Calculated properties

compound & case & functional & remark & result \\
\hline
low-density a-InGaZnO$_4$ (ρ = 5.24 g/cm³) & O atom (of those within 4 Å) whose 1s level changes most at an O vacancy (charge +2) & LAK with a full core hole on r²SCAN geometries & such values missed their lab check; a learned potential made the glass; some sites aren't minima in HSE06; most sites include a lasting rearrangement of the glass & ⟨E$_{onset}$⟩ of the O K edge (mean of 35 sites, σ$_{abs}$ = 0.25 Mb, broadening 1 eV, aligned to exp. ZnO peak) 531.47 eV; photon energy at which the O K-edge absorption cross-section rises to 0.25 Mb (lowest of 35 sites, 1 eV broadening, calibrated on the experimental ZnO peak) 529.96 eV; highest site-resolved O K-edge NEXAFS onset (35 sites, threshold of 0.25 Mb, spectra broadened by 1 eV and calibrated to the experimental peak of ZnO) 532.33 eV; site-to-site variation in the oxygen K-edge onset (1σ, 35 sites) 0.61 eV; O K-edge absorption onset averaged over the 3 sites bonded to 1 Ga and 2 Zn (0.25 Mb threshold, 1 eV broadening, calibrated to the measured ZnO peak) 531.25 eV; O K-edge absorption onset averaged over the 3 sites bonded to 2 In and 1 Ga (0.25 Mb threshold, 1 eV broadening, calibrated to the measured ZnO peak) 531.40 eV \\
amorphous phase of In-Ga-Zn-O with 2:1:3 cation stoichiometry & O atom (neighbours Zn at 1.83 Å (which has 3 O), Zn at 1.96 Å (4 O), Zn at 2.02 Å (4 O), In at 2.40 Å (6 O); 2.82 Å from the defect) at an O vacancy (charge +2; the missing O was bonded to 1 Ga and 3 Zn; nearest metals Zn at 2.2 Å, Ga at 2.2 Å, Zn at 2.2 Å, Zn at 2.6 Å and Ga at 3.2 Å), 1 eV broadening, energy scale calibrated to ZnO's measured peak & LAK with a full core hole on r²SCAN geometries & such values missed their lab check; a learned potential made the glass; includes a lasting rearrangement of the glass & oxygen K-edge XAS onset (0.25 Mb cross-section threshold) 531.50 eV; O K-edge XAS intensity-weighted average energy (IWAE, 528–548 eV) 538.47 eV; location of the 1st of 6 maxima in the O K-edge absorption cross-section 532.8 eV; energy of the 2nd of 6 peaks in the O K-edge XANES 534.2 eV; energy position of peak 3 of 6 in the O K-edge absorption spectrum 535.5 eV; location of the 4th of 6 maxima in the O K-edge absorption cross-section 541.2 eV \\